Within r2SCAN, NaFeO₆Br in P312 is found to have a ΔE_f of -0.61 eV/atom.
MnSnF₆ in Fm3̄m was studied in WC (remark: not the ground state), where its lowest zone-center optical phonon frequency (negative if imaginary) equals -38.35 cm⁻¹.
Within HSE06, ordered Ga₀.₂₅Al₀.₇₅As₀.₇₅Sb₀.₂₅ in P3m1 is found to have a ΔE_f of -0.46 eV/atom.
ordered Sn₀.₂₅Si₀.₇₅ in P3m1 (uniaxial strain ε = -1% along [0001]) was studied in PET-OMat-S (machine-learned potential), where its average lattice thermal conductivity at 300 K equals 38.84 W/(m K), its phonon thermal conductivity perpendicular to the c-axis at 300 K equals 44.90 W/(m K), its κ_L along the c axis at 300 K equals 26.73 W/(m K) and its directionally averaged lattice thermal conductivity at 300 K without isotope scattering equals 42.87 W/(m K).